First-principles data

Within HSE06-D3(BJ)//r2SCAN+rVV10 with a ωB97M-V cluster correction, the etch step (*O)2TiF2 + HF(g) + H2O(g) → (*O)TiF3 + *OH + H2O(g) (HF breaking the Ti-O back bond, with H2O as the proton's relay; once the site has reacted with 1 HF; Ti in place of the reacting Si atom; the site also has a dative bond to *OH) on α-cristobalite SiO$_2$(101) surface with 4.9 single silanols/nm² (computational cell spanning 1.63 nm² in the surface plane) (remark: not checked against measurements; the path runs on past a lower adduct) is found to have a reaction energy (from the separated reactants to the separated products) of -0.38 eV, a reaction energy (from the separated reactants to the adsorbed products, before desorption) of -0.84 eV and a desorption energy of the gaseous product of 0.46 eV. The reaction Si-O + CH3OH → Si-OCH3 + H-O of one molecule with one Si-O bond in amorphous organosilicate dielectric (SiCOH) averaging 0.33 methyl groups per silicon atom (simulated as Si$_{30}$C$_{10}$O$_{55}$H$_{30}$) (averaged over 3 representative bonds) was studied in r2SCAN+rVV10 (remark: this method missed its lab check on reaction energies; the glass is a bond-switching model), where its reaction energy (from the free gas and the empty glass, negative if favourable) equals 0.35 eV. Within rev-vdW-DF2 on r2SCAN+rVV10 geometries, the reaction Si-C + HBr → Si-Br + H-C of one molecule with one Si-C bond in organosilicate glass (SiCOH) with 25% of its bridges as Si-CH$_2$-Si (Si$_{32}$C$_{16}$O$_{48}$H$_{32}$ model) (minimum over the sampled bonds of this type) (remark: the same calculation in r2SCAN+rVV10 missed its lab check on reaction energies; the glass is a bond-switching model) is found to have a reaction energy (from the free gas and the empty glass, negative if favourable) of -1.04 eV. Within rev-vdW-DF2, I transfer to the surface, SiI$_2$OC(CH$_3$)(CHC(CH$_3$)(O))* → SiIOC(CH$_3$)(CHC(CH$_3$)(O))* + I*, on Co/Si-terminated CoSi$_2$(110) (remark: not checked against measurements) is found to have a reaction energy (each species adsorbed separately) of -0.29 eV. the fragmentation of Ni(CH$_3$N(CH$_2$)CH$_2$CH$_2$N(CH$_3$)CH$_3$)Cl$_2$ into NiCl$_2$ and CH$_3$N(CH$_2$)CH$_2$CH$_2$N(CH$_3$)CH$_3$ (all adsorbed) on the aluminum-terminated (10$\bar{1}$1) facet of Ni$_2$Al$_3$ was studied in r2SCAN+rVV10//rev-vdW-DF2 (remark: this method puts whole depositions too far uphill), where its reaction energy (each species adsorbed separately) equals -0.45 eV. the dissociation of Ni(CH$_3$NC(CH$_3$)NCH$_2$)* into Ni* and CH$_3$NC(CH$_3$)NCH$_2$* on Al-terminated NiAl(100) was studied in rev-vdW-DF2 (remark: this method puts whole depositions too far uphill), where its reaction energy (each species adsorbed separately) equals -0.29 eV. the reaction Ni(Me-amd)* + H* → Ni* + HMe-amd* on Ni/Si-terminated NiSi(010) (axes b < a < c) (HMe-amd: N,N'-dimethylacetamidine, Me-amd: N,N'-dimethylacetamidinate) was studied in r2SCAN+rVV10//rev-vdW-DF2 (remark: this method puts whole depositions too far uphill), where its reaction energy (each species adsorbed separately) equals 0.34 eV. The reaction N-H* + N-Ti(NMe2)3* → (N)2Ti(NMe2)2* + HNMe2 (later ligand exchange; following N-H* + Ti(NMe2)4 → N-Ti(NMe2)3* + HNMe2; the grafted Ti is bonded to one NH of the surface) on (0001) face of β-Si$_3$N$_4$ bearing 6.0 NH$_2$ and 6.0 NH per 100 Å² (calculated in a cell of 1.50 square nanometers) was studied in HSE06-D3(BJ)//r2SCAN+rVV10 (remark: not checked against measurements; may be largely strain), where its reaction energy (to the separated products) equals 0.60 eV, its reaction energy (to the adsorbed products, before desorption) equals 0.20 eV and its desorption energy of the gaseous product equals 0.40 eV.